Computed values

Calculations on an O atom (bonded to 3 In and 1 Zn at 2.07 to 2.24 Å) in amorphous InGaZnO4 quenched at 270 K/ps (defect-free, quenched sample 6) with DFT (r2SCAN) (remark: such values missed their lab check; a learned potential made the glass) yield a quadrupole coupling C_Q of ¹⁷O of -3.19 MHz and a field-gradient asymmetry η of 0.41.